DFT results

clean molybdenum (110) versus OH-terminated amorphous TiO2 (4.1 OH/nm²), initial uptake of bis(acetylacetonato)dioxomolybdenum with no inhibitor, under 10 Pa of precursor by transition-state theory on r2SCAN+rVV10 (no better than guessing on published processes) (remark: this method missed its lab check on sticking probabilities; first steps on ideal surfaces, not a film's selectivity; one patch of a glass that a learned potential made; this approach missed its lab check on selectivity; uptake on Mo(110) may be too high) -> log10 of the ratio of the uptake rate on Mo(110) to that on TiO2 at 150 °C 0.0, log10 of the ratio of the uptake rate on Mo(110) to that on TiO2 at 250 °C 0.2, log10 of the ratio of the uptake rate on Mo(110) to that on TiO2 at 350 °C 1.1